Calculated properties

| Compound | Space group | Case | expt. | Theory | Remark | Result |
|---|---|---|---|---|---|---|
| CaAlSiN3 | P21 | (100) surface, 14.7 Å film | bulk CaAlSiN3 (Cmc21): optical gap 5.3 eV (powder, absorption edge, approximate, diffuse reflection) | N12-SX | - | calculated E_gap 3.0 eV |
| (001) VNiGe surface | No. 62 | 14.0 Å thick film | - | OFR2 | doubtful: it includes the strain energy of another functional's geometry | γ_surf 2.2 J/m2 |
| Zr2SSe2Te | Cm | sheet, 1 layer | - | HSE06+D3(BJ) | doubtful: this k-mesh is coarse for a metal | ionisation energy 5.5 eV |
| (10-10) Mg3Ir2CuIn3 surface | No. 189 | 6.6 Å thick film | - | DFT-PBEsol | - | DOS near EF (about ±0.2 eV) 0.470 states/eV per atom |
| vanadium digermanide | No. 139 | neutral O_{i} center, in the vanadium-rich limit, using a cell of 27 atoms | - | r2SCAN+D3(BJ) | - | ΔEf 2.1 eV |
| CaHf4Zn5 | No. 123 | - | - | DFT-HSE06 | doubtful: it includes the strain energy of another functional's geometry | enthalpy of formation -0.2 eV atom⁻¹ |
| TaCo | P63/mmc | neutral Co-on-Ta antisite (16-fold site), 36-atom cell | - | DFT-HSE06 | - | DOS near EF (about ±0.4 eV) 0.757 states/eV per atom |
| chalcopyrite silver indium diselenide | No. 122 | Ir_{Ag} center, 1 in every 8 substituted | - | r2SCAN+D3(BJ) | - | ΔE_sub 2.7 eV |
| Ru4Cu3Al7 | P4/mmm | - | - | DFT (LDA) | doubtful: it includes the strain energy of another functional's geometry | enthalpy of formation -0.5 eV atom⁻¹ |
| (0001) Pt3Al2 surface | No. 194 | 13.0 Å thick film | - | DFT-HSE06 | - | electron work function 4.9 eV |
| ramsdellite titania | No. 62 | Ge_{O} center (site 2 of 2), 1 in every 16 substituted | - | DFT-PBEsol | - | ΔE_sub 6.5 eV |
| double perovskite Ba2CdWO6 | Fm-3m | neutral O vacancy, 30-atom cell | - | DFT-HSE06 | - | calculated widest gap in the density of states around EF 1.796 eV; calculated E_LUMO − E_HOMO 1.720 eV |
| AlSiS3 | No. 162 | - | - | r2SCAN+D4 | - | low-frequency dielectric constant 11 |
| orthorhombic perovskite BTO | - | - | BaTiO3 (P4mm): band gap 3.2 eV (undoped) | r2SCAN+rVV10 | - | calculated widest gap in the density of states around EF 2.564 eV; calculated E_LUMO − E_HOMO 2.564 eV |
| palladium silicide | No. 157 | Ge_{Pd} center (4-fold site), 1 in every 18 substituted | - | r2SCAN+SOC | - | DOS near EF (about ±0.4 eV) 0.229 states/eV per atom |
| (100) Rb2HgGeSe4 surface | No. 82 | 3.9 Å thick film | - | DFT-HSE06 | - | calculated minimum vertical band gap 2.326 eV |
| LaZn4 | Cmcm | neutral Zn vacancy (site 1 of 3), 30-atom cell | - | BEEF-vdW | - | DOS near EF (about ±0.4 eV) 0.668 states/eV per atom |
| rock-salt TaC | Fm-3m | - | - | r2SCAN+SOC | - | DOS near EF (about ±0.4 eV) 0.301 states/eV per atom |
| (10-10) YbZnPb surface | No. 186 | 16.3 Å thick film | - | DFT-HSE06 | - | electron work function 4.2 eV |
| (0001) Cs2ThI6 surface | No. 164 | 20.5 Å thick film | - | DFT-PBEsol | - | ionisation energy 5.8 eV |
| FeCoAl2 | No. 123 | Sn_{Al} center, 1 in every 16 substituted | - | DFT-PBEsol | - | DOS near EF (about ±0.4 eV) 0.787 states/eV per atom; near-EF spin polarization -30.19 %; total spin moment ms of the cell 2.99 μB; maximum spin magnetic moment on a single atom 0.508 μB |
| (110) cadmium germanium nitride surface | No. 122 | 8.6 Å thick film | - | DFT-PBEsol | - | γ_surf 1.6 J/m2 |
| BaSr3Sb2O | No. 107 | - | - | DFT-PBEsol | - | electron effective mass m* 0.17 m₀ |
| Ga4Al4As7Sb | No. 8 | Ge_{Al} center (site 4 of 4), 1 in every 8 substituted | - | r2SCAN+rVV10 | - | ΔE_sub 2.0 eV |